Computed values

[r2SCAN] ZB GaAs, Sb incorporated on the Ga sublattice, in the q = +2 charge state (remark: such values missed their lab check; one k-point can split like atoms by about 0.3 eV): As 3d core-electron binding energy shift ΔCEBE referenced to defect-free bulk (initial-state model, mean of 4 atoms at a distance of 2.6 Å from the defect centre) = 1.12 eV